Simulation summary

1. RbAuS2 (Cmcm): DFT-HSE06 calculated bandgap energy 2.06 eV
2. La5PSe4 (I4/mmm): optB88-vdW calculated bandgap energy 0.00 eV